DFT results

With ωB97X-D3(BJ), we obtain for the product complex of the gas-phase reaction WF6 + Si(OH)(NH2)3 → W(OSi(NH2)3)F5 + HF (singlet; second reactant: a molecular model of a silanol on nitride; surface modeled: silicon nitride) a r(H–F) for the bond made in the reaction of 0.97 Å and a H-F MBO (bond formed on reaction) of 0.86.
Calculations on the reactant complex of the gas-phase reaction MoOF4 + B(OH)(OSiH3)2 → MoO(OB(OSiH3)2)F3 + HF (singlet; second reactant: a molecular model of boron's hydroxyl; surface modeled: silica) with ωB97X-D3(BJ) yield a r(H–F) for the bond made in the reaction of 2.48 Å and a H-F MBO (bond formed on reaction) of 0.00.
With ωB97X-D3(BJ), we obtain for the TaF5·(CH3)3CNH2 adduct preceding gas-phase protolysis to Ta((CH3)3CNH)F4 and HF (singlet spin state) a r(H–F) for the bond made in the reaction of 2.55 Å and a H-F MBO (bond formed on reaction) of 0.00.
With ωB97X-D3(BJ), we obtain for the product complex (PC) for WOF4 + HCl → WOClF3 + HF (protolysis, gas phase) (singlet spin state) a r(H–F) for the bond made in the reaction of 0.94 Å and a H-F MBO (bond formed on reaction) of 0.92.
Calculations on the WOF4 + CH3OH → WO(CH3O)F3 + HF protolysis transition state in the gas phase (on the singlet potential energy surface) with ωB97X-D3(BJ) yield a H-F distance (forming bond) of 1.17 Å and a MBO of the forming H–F bond of 0.47.
Calculations on the gas-phase reaction HF + cyclo[OSiH2OSiH2] → HOSiH2OSiH2F (second reactant: a molecular model of a siloxane ring of two Si; surface modeled: silica) with ωB97X-D3(BJ) yield a r(H–F) of the reacting bond in the first reactant of 0.93 Å, a Mayer bond order (MBO) of the reactive H–F bond in the first reactant of 0.97, a length of the reacting Si–O bond in the second reactant of 1.68 Å, a Si–O Mayer bond order in the second reactant (reacting bond) of 1.06 and a net atomic charge of the reacting Si in reactant 2 by Hirshfeld partitioning of 0.5 e.
Calculations on the reactant complex of the gas-phase protolysis TaF5 + HN(CH3)2 → Ta(N(CH3)2)F4 + HF (singlet) with ωB97X-D3(BJ) yield a r(H–F) for the bond made in the reaction of 2.52 Å and a H-F MBO (bond formed on reaction) of 0.00.
With ωB97X-D3(BJ), we obtain for the transition state of the gas-phase protolysis RhF6 + N2H4 → Rh(NH2NH)F5 + HF (quartet path) a H-F distance (forming bond) of 0.97 Å and a MBO of the forming H–F bond of 0.85.
With ωB97X-D3(BJ), we obtain for the reactant complex of the gas-phase protolysis MoF5 + HI → MoF4I + HF (doublet) a r(H–F) for the bond made in the reaction of 2.80 Å and a H-F MBO (bond formed on reaction) of 0.00.
With ωB97X-D3(BJ), we obtain for the transition state for the protolysis reaction TaF5 + HN(CH3)2 → Ta(N(CH3)2)F4 + HF in the gas phase (on the singlet potential energy surface) a H-F distance (forming bond) of 0.94 Å and a MBO of the forming H–F bond of 0.92.